Task: estimate the WC result for Al4ZrSiO10 (space group Amm2, #38) (remark: doubtful: it includes the strain energy of another functional's geometry).
Answer: Al2SiO5–Al2ZrO5 mixing energy (Cmcm endmembers as reference) 19.75 meV/atom